crystal, symmetry, case, functional, "computed direct gap E_g,dir [eV]", expt.
InPS2Te2, "C2, monoclinic", (001) in-plane biaxial strain of -2%, GW (G₀W₀@PBE), 0.923, -
MgCdTe2, P-4m2, "-2.4% uniaxial strain along [001], other dimensions held", DFT (PBE), 1.452, -
Li5Cl4Br, Immm, "+2.4% biaxial strain in the (010) plane, other dimensions held", HSE06@PBE, 6.626, -
InAlN2 (indium aluminum nitride), "P3m1, trigonal", -, HSE06@PBE, 2.058, "Al0.5In0.5N (alloy, wurtzite, P63mc): optical gap = 2.56 eV (film, sputtered on sapphire, degenerate n-type 10^20-10^21 cm-3, Burstein-Moss shifted)"